compound  space group  system  theory  remark  relative total energy (R3m phase taken as zero) [meV atom⁻¹]
Si1 Sn1  P63mc  P63mc configuration 2 prior to optimization  DFT (PBE)  doubtful: it includes the strain energy of another functional's geometry  2.66
4H-SiC  -  initial structure: P63mc  DFT (PBE)  -  -0.13
SrTiO3  P4mm  -  WC  doubtful: it includes the strain energy of another functional's geometry  -2.98
wurtzite ZnS  P63mc  starting from the wurtzite structure  DFT (PBE)  -  1.58
2H-SiGe  -  -  Tersoff (force field)  -  -1.85
Bi2 Ca1 O4  Imma  -  CHGNet 0.3.0 (machine-learned potential)  -  -11.00